Formula; Space group; Theory; Interband ε2 (3 eV); Interband ε2 (5 eV)
Hf4Ni2S; C2/m; DFT-r2SCAN; 13; 9.4
AgAu4Zn10; R-3m; DFT-r2SCAN; 9.1; 2.8